According to r2SCAN+rVV10 + harmonic transition-state theory on rescaled r2SCAN geometries and vibrations, diffusion of interstitial F in RuTi [Pm-3m, #221] (remark: not checked against measurements; most of the impurity would be trapped at vacancies, so a measured diffusivity would be lower) has a log10 of the diffusion coefficient in m²/s at 100 °C of -16.5, a log10 of the diffusion coefficient in m²/s at 400 °C of -12.5, a log10 of the diffusion coefficient in m²/s at 800 °C of -10.6, an activation energy for diffusion from the Arrhenius slope at 400 °C of 0.67 eV and a log₁₀[D₀/(m² s⁻¹)] at 400 °C of -7.5.
According to RPBE + harmonic transition-state theory on rescaled r2SCAN geometries and vibrations, diffusion of interstitial Br in Ni2Al3 [P-3m1, #164] (at rest Br takes a site of Ni and pushes that atom out, in the fastest direction, within the (001) plane) (remark: not checked against measurements; the lowest interstitial has a host atom off its site, which may take a high barrier to reach; one saddle of the network is mostly a move of host atoms, with an assumed prefactor; most of the impurity would be trapped at vacancies, so a measured diffusivity would be lower; reaching this path from the most stable site may cost more) has a log10 of the diffusion coefficient in m²/s at 100 °C of -18.8, a log10 of the diffusion coefficient in m²/s at 400 °C of -13.7, a log10 of the diffusion coefficient in m²/s at 800 °C of -11.3, an activation energy for diffusion from the Arrhenius slope at 400 °C of 0.86 eV and a log₁₀[D₀/(m² s⁻¹)] at 400 °C of -7.3.
At the RPBE + harmonic transition-state theory on rescaled r2SCAN geometries and vibrations level, diffusion of interstitial Ar in IrAl [Pm-3m, #221] (remark: not checked against measurements; the real crystal is probably full of vacancies, unlike this ideal one; the small cell strains the interstitial, raising its energy; the small cell strains the saddle, raising its energy; most of the impurity would be trapped at vacancies, so a measured diffusivity would be lower) shows a log10 of the diffusion coefficient in m²/s at 100 °C of -11.1, a log10 of the diffusion coefficient in m²/s at 400 °C of -9.3, a log10 of the diffusion coefficient in m²/s at 800 °C of -8.4, an activation energy for diffusion from the Arrhenius slope at 400 °C of 0.31 eV and a log₁₀[D₀/(m² s⁻¹)] at 400 °C of -7.0.
At the r2SCAN+rVV10 + harmonic transition-state theory on rescaled r2SCAN geometries and vibrations level, diffusion of interstitial C in trimolybdenum silicide (Mo3Si) [Pm-3n, #223] (remark: not checked against measurements; most of the impurity would be trapped at vacancies, so a measured diffusivity would be lower) shows a log10 of the diffusion coefficient in m²/s at 100 °C of -11.7, a log10 of the diffusion coefficient in m²/s at 400 °C of -9.5, a log10 of the diffusion coefficient in m²/s at 800 °C of -8.5, an activation energy for diffusion from the Arrhenius slope at 400 °C of 0.37 eV and a log₁₀[D₀/(m² s⁻¹)] at 400 °C of -6.7.
According to r2SCAN+rVV10 + harmonic transition-state theory on rescaled r2SCAN geometries and vibrations, Cl migration by the interstitial mechanism in NbC [Fm-3m] (at rest Cl takes a site of C and pushes that atom out) (remark: not checked against measurements; the small cell strains the interstitial, raising its energy; the small cell strains the saddle, raising its energy; a lower path may have been missed; most of the impurity would be trapped at vacancies, so a measured diffusivity would be lower; reaching this path from the most stable site may cost more) has a log10 of the diffusion coefficient in m²/s at 100 °C of -64.2, a log10 of the diffusion coefficient in m²/s at 400 °C of -39.2, a log10 of the diffusion coefficient in m²/s at 800 °C of -27.6, an activation energy for diffusion from the Arrhenius slope at 400 °C of 4.15 eV and a log₁₀[D₀/(m² s⁻¹)] at 400 °C of -8.1.
According to RPBE + harmonic transition-state theory, diffusion of interstitial P in cobalt (Co) [Fm-3m, #225] (ferromagnetic) (remark: not checked against measurements; most of the impurity would be trapped at vacancies, so a measured diffusivity would be lower) has a log10 of the diffusion coefficient in m²/s at 100 °C of -19.5, a log10 of the diffusion coefficient in m²/s at 400 °C of -13.6, a log10 of the diffusion coefficient in m²/s at 800 °C of -10.9, an activation energy for diffusion from the Arrhenius slope at 400 °C of 0.97 eV and a log₁₀[D₀/(m² s⁻¹)] at 400 °C of -6.4.
According to r2SCAN + harmonic transition-state theory, an excess helium atom in a-Ti35Si22N43 (mean over cells, no tunneling) (remark: not checked against measurements; the glass itself settled at a site, which makes this unsure; a most stable site has a host atom moved to another place, and a lower one may have been missed; for H in metallic glasses such barriers are mostly above the measured ones; leaves out a cell whose lowest site has an imaginary mode; a learned potential made the glass; may be off by several orders of magnitude) has a log₁₀ D (D in m²/s) at 25 °C of -45.5, a log₁₀ D (D in m²/s) at 100 °C of -37.7 and a log₁₀ D (D in m²/s) at 400 °C of -23.9.
According to PBEsol + harmonic transition-state theory on rescaled r2SCAN geometries and vibrations, F migration by the interstitial mechanism in V [Im-3m] (remark: not checked against measurements; run without spin, though r2SCAN would give the crystal moments) has a log10 of the diffusion coefficient in m²/s at 100 °C of -16.1, a log10 of the diffusion coefficient in m²/s at 400 °C of -12.1, a log10 of the diffusion coefficient in m²/s at 800 °C of -10.3, an activation energy for diffusion from the Arrhenius slope at 400 °C of 0.67 eV and a log₁₀[D₀/(m² s⁻¹)] at 400 °C of -7.1.
At the RPBE + harmonic transition-state theory on rescaled r2SCAN geometries and vibrations level, diffusion of interstitial S in tungsten carbide (WC) [P-6m2, #187] (at rest S takes a site of C and pushes that atom out, in the fastest direction, within the (001) plane) (remark: not checked against measurements; the small cell strains the saddle, raising its energy; a lower path may have been missed; most of the impurity would be trapped at vacancies, so a measured diffusivity would be lower) shows a log10 of the diffusion coefficient in m²/s at 100 °C of -61.0, a log10 of the diffusion coefficient in m²/s at 400 °C of -36.8, a log10 of the diffusion coefficient in m²/s at 800 °C of -25.7, an activation energy for diffusion from the Arrhenius slope at 400 °C of 4.01 eV and a log₁₀[D₀/(m² s⁻¹)] at 400 °C of -6.8.
According to PBEsol + harmonic transition-state theory on rescaled r2SCAN geometries and vibrations, diffusion of interstitial S in ruthenium metal (Ru) [P6_3/mmc, #194] (in the fastest direction, within the (001) plane) (remark: not checked against measurements; the small cell strains the interstitial, raising its energy; the small cell strains the saddle, raising its energy; most of the impurity would be trapped at vacancies, so a measured diffusivity would be lower) has a log10 of the diffusion coefficient in m²/s at 100 °C of -19.3, a log10 of the diffusion coefficient in m²/s at 400 °C of -13.5, a log10 of the diffusion coefficient in m²/s at 800 °C of -10.7, an activation energy for diffusion from the Arrhenius slope at 400 °C of 0.97 eV and a log₁₀[D₀/(m² s⁻¹)] at 400 °C of -6.2.
At the r2SCAN + harmonic transition-state theory level, diffusion of interstitial He in ditantalum nitride (Ta2N) [P-31m, #162] (in the slowest direction, along [001]) (remark: not checked against measurements; most of the impurity would be trapped at vacancies, so a measured diffusivity would be lower; reaching this path from the most stable site may cost more) shows a log10 of the diffusion coefficient in m²/s at 100 °C of -14.6, a log10 of the diffusion coefficient in m²/s at 400 °C of -11.0, a log10 of the diffusion coefficient in m²/s at 800 °C of -9.3, an activation energy for diffusion from the Arrhenius slope at 400 °C of 0.60 eV and a log₁₀[D₀/(m² s⁻¹)] at 400 °C of -6.5.
According to RPBE + harmonic transition-state theory on rescaled r2SCAN geometries and vibrations, diffusion of interstitial C in niobium mononitride (NbN) [P-6m2, #187] (at rest C takes a site of N and pushes that atom out, in the slowest direction, along [001]) (remark: not checked against measurements; most of the impurity would be trapped at vacancies, so a measured diffusivity would be lower) has a log10 of the diffusion coefficient in m²/s at 100 °C of -44.7, a log10 of the diffusion coefficient in m²/s at 400 °C of -27.9, a log10 of the diffusion coefficient in m²/s at 800 °C of -20.1, an activation energy for diffusion from the Arrhenius slope at 400 °C of 2.80 eV and a log₁₀[D₀/(m² s⁻¹)] at 400 °C of -7.0.
According to PBEsol + harmonic transition-state theory on rescaled r2SCAN geometries and vibrations, I migration by the interstitial mechanism in IrSi [Pnma] (at rest I takes a site of Si and pushes that atom out, in the fastest direction, along [001]) (remark: not checked against measurements; the lowest interstitial has a host atom off its site, which may take a high barrier to reach; the small cell strains the interstitial, raising its energy; the small cell strains the saddle, raising its energy; one saddle of the network is mostly a move of host atoms, with an assumed prefactor; a lower path may have been missed; most of the impurity would be trapped at vacancies, so a measured diffusivity would be lower; reaching this path from the most stable site may cost more) has a log10 of the diffusion coefficient in m²/s at 100 °C of -41.4, a log10 of the diffusion coefficient in m²/s at 400 °C of -26.1, a log10 of the diffusion coefficient in m²/s at 800 °C of -19.0, an activation energy for diffusion from the Arrhenius slope at 400 °C of 2.54 eV and a log₁₀[D₀/(m² s⁻¹)] at 400 °C of -7.1.
According to PBEsol + harmonic transition-state theory on rescaled r2SCAN geometries and vibrations, diffusion of interstitial Ar in Ti2AlC [P6_3/mmc, #194] (on the way Ar takes a site of Al and pushes that atom out, in the fastest direction, within the (001) plane) (remark: not checked against measurements; one hop wasn't confirmed by a DFT saddle, so a barrier may be higher; a lower path may have been missed; most of the impurity would be trapped at vacancies, so a measured diffusivity would be lower) has a log10 of the diffusion coefficient in m²/s at 100 °C of -15.2, a log10 of the diffusion coefficient in m²/s at 400 °C of -11.1, a log10 of the diffusion coefficient in m²/s at 800 °C of -9.2, an activation energy for diffusion from the Arrhenius slope at 400 °C of 0.68 eV and a log₁₀[D₀/(m² s⁻¹)] at 400 °C of -6.0.
At the PBEsol + harmonic transition-state theory on rescaled r2SCAN geometries and vibrations level, diffusion of interstitial Ar in titanium (Ti) [P6_3/mmc, #194] (in the slowest direction, along [001]) (remark: not checked against measurements; most of the impurity would be trapped at vacancies, so a measured diffusivity would be lower) shows a log10 of the diffusion coefficient in m²/s at 100 °C of -19.2, a log10 of the diffusion coefficient in m²/s at 400 °C of -13.2, a log10 of the diffusion coefficient in m²/s at 800 °C of -10.5, an activation energy for diffusion from the Arrhenius slope at 400 °C of 1.00 eV and a log₁₀[D₀/(m² s⁻¹)] at 400 °C of -5.8.
According to PBEsol + harmonic transition-state theory on rescaled r2SCAN geometries and vibrations, an excess fluorine atom in a-W64B20N16 (mean over cells, no tunneling) (remark: not checked against measurements; a site's energy may be too low, if the glass itself settled; a most stable site has a host atom moved to another place, and a lower one may have been missed; one hop may have a higher saddle; a cell of the glass isn't fully settled; the settled glass's own saddles weren't calculated, which makes the barrier unsure; an unconverged hop may be higher; leaves out a cell with no converged saddle; for H in metallic glasses such barriers are mostly above the measured ones; a learned potential made the glass; may be off by several orders of magnitude) has a log₁₀ D (D in m²/s) at 25 °C of -62.8, a log₁₀ D (D in m²/s) at 100 °C of -51.5 and a log₁₀ D (D in m²/s) at 400 °C of -31.7.
According to RPBE + harmonic transition-state theory on rescaled r2SCAN geometries and vibrations, diffusion of interstitial B in palladium silicide (Pd2Si) [P-62m, #189] (in the fastest direction, nearly isotropic) (remark: not checked against measurements) has a log10 of the diffusion coefficient in m²/s at 100 °C of -20.9, a log10 of the diffusion coefficient in m²/s at 400 °C of -14.4, a log10 of the diffusion coefficient in m²/s at 800 °C of -11.5, an activation energy for diffusion from the Arrhenius slope at 400 °C of 1.07 eV and a log₁₀[D₀/(m² s⁻¹)] at 400 °C of -6.5.
At the r2SCAN + harmonic transition-state theory level, diffusion of interstitial He in rhodium silicide (RhSi) [Pnma, #62] (on the way He takes a site of Si and pushes that atom out, in the slowest direction, along [100]) (remark: not checked against measurements) shows a log10 of the diffusion coefficient in m²/s at 100 °C of -21.6, a log10 of the diffusion coefficient in m²/s at 400 °C of -14.4, a log10 of the diffusion coefficient in m²/s at 800 °C of -11.2, an activation energy for diffusion from the Arrhenius slope at 400 °C of 1.18 eV and a log₁₀[D₀/(m² s⁻¹)] at 400 °C of -5.6.
According to PBEsol + harmonic transition-state theory on rescaled r2SCAN geometries and vibrations, diffusion of interstitial Cl in Ta2AlC [P6_3/mmc, #194] (in the slowest direction, along [001]) (remark: not checked against measurements) has a log10 of the diffusion coefficient in m²/s at 100 °C of -87.9, a log10 of the diffusion coefficient in m²/s at 400 °C of -51.3, a log10 of the diffusion coefficient in m²/s at 800 °C of -34.4, an activation energy for diffusion from the Arrhenius slope at 400 °C of 6.07 eV and a log₁₀[D₀/(m² s⁻¹)] at 400 °C of -5.9.
According to PBEsol + harmonic transition-state theory on rescaled r2SCAN geometries and vibrations, diffusion of interstitial S in ScAl [Pm-3m, #221] (remark: not checked against measurements; the whole cell distorts at a saddle, so it may depend much on the cell's size; most of the impurity would be trapped at vacancies, so a measured diffusivity would be lower) has a log10 of the diffusion coefficient in m²/s at 100 °C of -19.3, a log10 of the diffusion coefficient in m²/s at 400 °C of -13.4, a log10 of the diffusion coefficient in m²/s at 800 °C of -10.6, an activation energy for diffusion from the Arrhenius slope at 400 °C of 0.98 eV and a log₁₀[D₀/(m² s⁻¹)] at 400 °C of -6.0.
At the PBEsol + harmonic transition-state theory on rescaled r2SCAN geometries and vibrations level, diffusion of interstitial S in vanadium disilicide (VSi2) [P6_222, #180] (on the way S takes a site of Si and pushes that atom out, in the slowest direction, along [001]) (remark: not checked against measurements; an unconverged hop may be higher; most of the impurity would be trapped at vacancies, so a measured diffusivity would be lower; reaching this path from the most stable site may cost more) shows a log10 of the diffusion coefficient in m²/s at 100 °C of -16.0, a log10 of the diffusion coefficient in m²/s at 400 °C of -11.6, a log10 of the diffusion coefficient in m²/s at 800 °C of -9.6, an activation energy for diffusion from the Arrhenius slope at 400 °C of 0.72 eV and a log₁₀[D₀/(m² s⁻¹)] at 400 °C of -6.2.
According to PBEsol + harmonic transition-state theory on rescaled r2SCAN geometries and vibrations, Ar migration by the interstitial mechanism in Ru2Al3 [I4/mmm] (in the fastest direction, within the (001) plane) (remark: not checked against measurements; the small cell strains the interstitial, raising its energy; the small cell strains the saddle, raising its energy; a lower path may have been missed; most of the impurity would be trapped at vacancies, so a measured diffusivity would be lower) has a log10 of the diffusion coefficient in m²/s at 100 °C of -14.2, a log10 of the diffusion coefficient in m²/s at 400 °C of -10.9, a log10 of the diffusion coefficient in m²/s at 800 °C of -9.3, an activation energy for diffusion from the Arrhenius slope at 400 °C of 0.56 eV and a log₁₀[D₀/(m² s⁻¹)] at 400 °C of -6.7.
According to r2SCAN + harmonic transition-state theory, diffusion of interstitial F in Ta5N6 [P6_3/mcm, #193] (in the fastest direction, along [001]) (remark: not checked against measurements; the real crystal is probably full of vacancies, unlike this ideal one; one saddle of the network is mostly a move of host atoms, with an assumed prefactor; most of the impurity would be trapped at vacancies, so a measured diffusivity would be lower) has a log10 of the diffusion coefficient in m²/s at 100 °C of -40.1, a log10 of the diffusion coefficient in m²/s at 400 °C of -25.3, a log10 of the diffusion coefficient in m²/s at 800 °C of -18.4, an activation energy for diffusion from the Arrhenius slope at 400 °C of 2.46 eV and a log₁₀[D₀/(m² s⁻¹)] at 400 °C of -6.9.
According to r2SCAN + harmonic transition-state theory, diffusion of interstitial I in cobalt monosilicide (CoSi) [P2_13, #198] (at rest I takes a site of Si and pushes that atom out) (remark: not checked against measurements; the small cell strains the interstitial, raising its energy; the small cell strains the saddle, raising its energy; one saddle of the network is mostly a move of host atoms, with an assumed prefactor; most of the impurity would be trapped at vacancies, so a measured diffusivity would be lower) has a log10 of the diffusion coefficient in m²/s at 100 °C of -44.2, a log10 of the diffusion coefficient in m²/s at 400 °C of -28.1, a log10 of the diffusion coefficient in m²/s at 800 °C of -20.6, an activation energy for diffusion from the Arrhenius slope at 400 °C of 2.68 eV and a log₁₀[D₀/(m² s⁻¹)] at 400 °C of -8.0.
According to RPBE + harmonic transition-state theory on rescaled r2SCAN geometries and vibrations, an excess nitrogen atom in a-Ti35Al15N50 (mean over cells, no tunneling) (remark: not checked against measurements; an unconverged hop may be higher; exchange with the host's own atoms wasn't searched, and may be easier; for H in metallic glasses such barriers are mostly above the measured ones; a learned potential made the glass; may be off by several orders of magnitude) has a log₁₀ D (D in m²/s) at 25 °C of -59.7, a log₁₀ D (D in m²/s) at 100 °C of -49.0 and a log₁₀ D (D in m²/s) at 400 °C of -30.1.
According to RPBE + harmonic transition-state theory on rescaled r2SCAN geometries and vibrations, diffusion of interstitial C in tantalum metal (Ta) [P4_2/mnm, #136] (in the fastest direction, nearly isotropic) (remark: the same calculation in r2SCAN missed its lab check on diffusivities) has a log10 of the diffusion coefficient in m²/s at 100 °C of -18.7, a log10 of the diffusion coefficient in m²/s at 400 °C of -12.9, a log10 of the diffusion coefficient in m²/s at 800 °C of -10.3, an activation energy for diffusion from the Arrhenius slope at 400 °C of 0.95 eV and a log₁₀[D₀/(m² s⁻¹)] at 400 °C of -5.8.
At the r2SCAN + harmonic transition-state theory level, diffusion of interstitial He in purple gold (AuAl2) [Fm-3m, #225] (on the way He takes a site of Al and pushes that atom out) (remark: not checked against measurements) shows a log10 of the diffusion coefficient in m²/s at 100 °C of -36.6, a log10 of the diffusion coefficient in m²/s at 400 °C of -22.6, a log10 of the diffusion coefficient in m²/s at 800 °C of -16.1, an activation energy for diffusion from the Arrhenius slope at 400 °C of 2.32 eV and a log₁₀[D₀/(m² s⁻¹)] at 400 °C of -5.2.
According to RPBE + harmonic transition-state theory on rescaled r2SCAN geometries and vibrations, diffusion of interstitial Br in dinickel silicide (Ni2Si) [Pnma, #62] (at rest Br takes a site of Si and pushes that atom out, in the slowest direction, along [010]) (remark: not checked against measurements; the whole cell distorts with the interstitial, so it may depend much on the cell's size; the small cell strains the interstitial, raising its energy; the small cell strains the saddle, raising its energy; the whole cell distorts at a saddle, so it may depend much on the cell's size; one saddle of the network is mostly a move of host atoms, with an assumed prefactor; an unconverged hop may be higher; a lower path may have been missed; most of the impurity would be trapped at vacancies, so a measured diffusivity would be lower) has a log10 of the diffusion coefficient in m²/s at 100 °C of -18.0, a log10 of the diffusion coefficient in m²/s at 400 °C of -13.3, a log10 of the diffusion coefficient in m²/s at 800 °C of -11.2, an activation energy for diffusion from the Arrhenius slope at 400 °C of 0.78 eV and a log₁₀[D₀/(m² s⁻¹)] at 400 °C of -7.4.
According to RPBE + harmonic transition-state theory on rescaled r2SCAN geometries and vibrations, diffusion of interstitial Ar in zirconium disilicide (ZrSi2) [Cmcm, #63] (at rest Ar takes a site of Si and pushes that atom out, in the slowest direction, along [010]) (remark: not checked against measurements; the small cell strains the saddle, raising its energy; one saddle of the network is mostly a move of host atoms, with an assumed prefactor; most of the impurity would be trapped at vacancies, so a measured diffusivity would be lower; reaching this path from the most stable site may cost more) has a log10 of the diffusion coefficient in m²/s at 100 °C of -54.7, a log10 of the diffusion coefficient in m²/s at 400 °C of -33.3, a log10 of the diffusion coefficient in m²/s at 800 °C of -23.3, an activation energy for diffusion from the Arrhenius slope at 400 °C of 3.56 eV and a log₁₀[D₀/(m² s⁻¹)] at 400 °C of -6.6.